MgCd4S5 (space group I-4m2) was studied in LDA, where its me* equals 0.14 m_0. Rb2K2OBr2 (space group I4/mmm) was studied in vdW-DF2, where its me* equals 0.34 m_0. Within PBEsol, Na3Cd2Cl7 (space group I4/mmm) is found to have a me* of 0.44 m_0. Within PBEsol+D3(BJ), LiBeP (space group P4/nmm) (+0.75% uniaxial strain along [001]) is found to have a me* of 0.31 m_0. Within r²SCAN, IrSnSe (space group P21/c) is found to have a me* of 2.07 m_0. Ga3AlBP5 (space group Imm2) was studied in PBEsol, where its me* equals 0.40 m_0. Within r²SCAN+D3(BJ), RbBaCO3F (space group P-6m2) is found to have a me* of 0.58 m_0. Within PBEsol, Sc4Ga3N7 (space group R-3m) is found to have a me* of 0.29 m_0. LiAuH2 (space group R-3m) was studied in vdW-DF2, where its me* equals 0.19 m_0. KAuS2 (space group P4/mbm) was studied in optB88-vdW, where its me* equals 0.73 m_0. Ga2SiO5 (space group Pnnm) was studied in r²SCAN, where its me* equals 0.37 m_0. Within TM, Sr3VBiO8 (space group R3m) is found to have a me* of 0.33 m_0. Hg2Zn3STe4 (space group R3m) was studied in HISS, where its me* equals 0.10 m_0. Within r²SCAN+rVV10, Bi2ScAlO6 (space group R-3) is found to have a me* of 0.51 m_0. Within TM, Ba2ZnH6 (space group P-3m1) is found to have a me* of 0.38 m_0. Within TASK, Li2BaSnO4 (space group I-42m) is found to have a me* of 0.59 m_0.